Computed values

compound  symmetry  method  remark  top zone-centre optical mode [1/cm]
monoclinic ZnSnP4O12  C2/c  r2SCAN  has imaginary modes; without LO-TO splitting  1306